Computed values

[sX-LDA] (100)-oriented SrRbCl2Br surface [P4/mbm], slab thickness = 7.6 Å (remark: doubtful: it includes the strain energy of another functional's geometry): surface energy γ = 0.26 J/m2
[DFT (LDA)] (001)-oriented intermetallic V11Mo surface [Immm], slab thickness = 6.3 Å (remark: doubtful: it includes the strain energy of another functional's geometry): surface energy γ = 2.97 J/m2
[PET-MAD-S 1.6 (machine-learned potential)] LaInPo2 [Amm2], (010) surface, 8.9 Å film: surface energy γ = 0.56 J/m2
[DFT (r2SCAN)] In2AlAs3 [Imm2], (010) surface, 12.6 Å film: surface energy γ = 0.60 J/m2
[OFR2] Ca2CdO3 (calcium cadmium oxide) [Immm], (001) slab, slab thickness = 20.0 Å (remark: doubtful: it includes the strain energy of another functional's geometry): surface energy γ = 1.61 J/m2
[rev-vdW-DF2] (100)-oriented SnAg2STe2 surface [Cmc21], slab thickness = 19.9 Å (remark: doubtful: it includes the strain energy of another functional's geometry): surface energy γ = 0.21 J/m2
[DFT (LDA)] ScCo6Ge6 (scandium cobalt germanide) [P6/mmm], (10-11) slab, slab thickness = 11.3 Å (remark: doubtful: it includes the strain energy of another functional's geometry): surface energy γ = 1.97 J/m2
[DFT (r2SCAN)] (11-20)-oriented GaHgSbTe surface [R3m], slab thickness = 4.4 Å: surface energy γ = 0.25 J/m2
[MACE-MPA-0+D3(BJ) (machine-learned potential)] (100)-oriented InCaO2Cl surface [C2/m], slab thickness = 10.8 Å: surface energy γ = 0.85 J/m2
[PET-OMAD-S (machine-learned potential)] (010)-oriented Zr2N2O surface [C2/m], slab thickness = 8.5 Å: surface energy γ = 1.22 J/m2
[DFT-PBEsol] NaScS2 (sodium scandium sulfide) [R-3m], (11-20) slab, slab thickness = 3.7 Å: surface energy γ = 0.62 J/m2
[PET-OMat-S (machine-learned potential)] (110)-oriented intermetallic Pt3Pd2 surface [I4/mmm], slab thickness = 7.8 Å: surface energy γ = 1.77 J/m2
[DFT (r2SCAN)] GaAl2N3 [I-4m2], (100) surface, 7.8 Å film: surface energy γ = 2.36 J/m2
[DFT-PBEsol] TlFeBr3 (thallium iron bromide) [Pnma], (010) slab, slab thickness = 7.6 Å: surface energy γ = 0.07 J/m2
[DFT-PBEsol] (001)-oriented intermetallic Ti2NbSn surface [Cmcm], slab thickness = 9.4 Å: surface energy γ = 1.90 J/m2
[hybrid DFT (HSE06)] (010)-oriented PdPtTeSe3 surface [Pc], slab thickness = 6.0 Å (remark: doubtful: it includes the strain energy of another functional's geometry): surface energy γ = 0.65 J/m2